Calculated properties

When Al(CH3)3/Mo(110) with 2.3 acac nm⁻² preadsorbed (1.75 nm² cell, acac: acetylacetonate) is calculated with rev-vdW-DF2 (remark: the layer has a lower arrangement that the search missed), the net Bader charge of the adsorbate is -0.33 e, the adsorbate-induced work function change is -0.02 eV and the highest unscaled harmonic adsorbate frequency ω_max is 3028 1/cm.

When Al(MeCp)Cl adsorbed on Al-terminated D023-ZrAl3(110) is calculated with rev-vdW-DF2, the net Bader charge of the adsorbate is -0.74 e, the work function change upon adsorption at one adsorbate per 1.47 nm² is -0.29 eV and the highest unscaled harmonic adsorbate frequency ω_max is 3129 1/cm.

When CH2 adsorbed on the mixed cobalt/silicon-terminated (100) face of CoSi already covered with 6.8 CH3 species per square nanometer (surface cell area 1.17 nm²) is calculated with rev-vdW-DF2 (remark: the layer rearranges into a higher form than its reference, and a lower one may exist), the net Bader charge of the adsorbate is -0.92 e, the adsorbate-induced work function change is 0.22 eV and the highest unscaled harmonic adsorbate frequency ω_max is 3031 1/cm.

We ran rev-vdW-DF2 on the CCCH(O)O adsorbate on Ir(100) and found that its net Bader charge of the adsorbate is -1.29 e, its work function change upon adsorption at one adsorbate per 1.19 nm² is -0.37 eV and its highest unscaled harmonic adsorbate frequency ω_max is 2964 1/cm.

When C2H5 adsorbed on Ru(0001) already carrying 4.9 I adatoms per square nanometre (surface cell area 1.02 nm²) is calculated with rev-vdW-DF2, the net Bader charge of the adsorbate is -0.26 e, the adsorbate-induced work function change is 0.00 eV and the highest unscaled harmonic adsorbate frequency ω_max is 3020 1/cm.

When Al(CH3)2 adsorbed on Al/Ni-terminated NiAl(110) precovered with 22.4 Ni per nm² (0.94 nm² cell) is calculated with rev-vdW-DF2 (remark: an adsorbed state may be short-lived), the net Bader charge of the adsorbate is 0.89 e, the adsorbate-induced work function change is -0.52 eV and the highest unscaled harmonic adsorbate frequency ω_max is 3025 1/cm.

We ran rev-vdW-DF2 on Si2H6 adsorbed on Rh(111) precovered with 2.5 Me-amd per nm² (1.57 nm² cell, Me-amd: N,N'-dimethylacetamidinate) (remark: it may split as it lands) and found that its net Bader charge of the adsorbate is 0.01 e, its adsorbate-induced work function change is 0.04 eV and its highest unscaled harmonic adsorbate frequency ω_max is 2168 1/cm.

When adsorbed SiH3SiH2 on Si-terminated Mo3Si(110) carrying 17.0 pre-adsorbed O per nm² (surface cell area 1.35 nm²) is calculated with rev-vdW-DF2 (remark: the surface itself rearranges; the layer rearranges into a lower form than its reference; the layer has a lower arrangement that the search missed; the search may have missed a lower arrangement of the layer; may include a further rebuilding of the surface), the net Bader charge of the adsorbate is 0.52 e, the adsorbate-induced work function change is -0.58 eV and the highest unscaled harmonic adsorbate frequency ω_max is 2199 1/cm.